Calculated properties

With r2SCAN ΔSCF on r2SCAN+rVV10 geometries, we obtain for a surface O atom (bonded to Si, and to W of the adsorbate; 0.3 Å below the adsorbate-free surface's top heavy atom) beside the adsorbed product of the step O-WCl4* + AlMe3 → O-WMeCl3* + AlMe2Cl (earlier: WCl5 binds at O-H and loses Cl as HCl) on silanol-terminated SiO₂ (α-cristobalite, (101) face) with 4.9 single ≡Si–OH sites per nm² (coverage 0.61 per nm²) (remark: its lab check passed, but had no case like this; the product may have lower forms) a BE(O 1s) relative to E_vac of the surface prior to adsorption (single-line experimental calibration) of 537.81 eV, an O 1s relative binding energy (substrate line set to zero) of -0.16 eV, an O 1s XPS shift due to initial-state effects, measured from the substrate's own peak of 0.90 eV and a final-state component of the O 1s CLS (referenced to the substrate line) of -1.06 eV.

Calculations on a surface O atom (bonded to 2 Hf, and to Al of the adsorbate; 0.7 Å below the adsorbate-free surface's top heavy atom) beside the adsorbed product of the step O-AlMeCl* + H2O → O-AlCl(OH)* + CH4 (earlier: AlMe2Cl monomer binds at O-H and loses Me as CH4) on surface-hydroxylated m-HfO₂(1̄11) (2.3 OH_t and 2.3 OH_br per nm²) (coverage 0.76 per nm²) with HSE06 ΔSCF on r2SCAN+rVV10 geometries (remark: its lab check passed, but had no case like this; the product may have lower forms) yield a BE(O 1s) relative to E_vac of the surface prior to adsorption (single-line experimental calibration) of 535.29 eV and an O 1s relative binding energy (substrate line set to zero) of 0.10 eV.

Calculations on an O atom (bonded to C, and to Zr of the surface; O-C 1.17 Å, O-surface Zr 2.43 Å; one of 2 alike) of intact adsorbed W(CO)6 on bare, unpassivated (1̄11) surface of the monoclinic polymorph of ZrO₂ (coverage 0.75 per nm²) with r2SCAN ΔSCF on r2SCAN+rVV10 geometries (remark: its lab check passed, but had no case like this) yield a BE(O 1s) relative to E_vac of the surface prior to adsorption (single-line experimental calibration) of 537.91 eV, an O 1s relative binding energy (substrate line set to zero) of 2.76 eV, an O 1s XPS shift due to initial-state effects, measured from the substrate's own peak of 2.13 eV and a final-state component of the O 1s CLS (referenced to the substrate line) of 0.63 eV.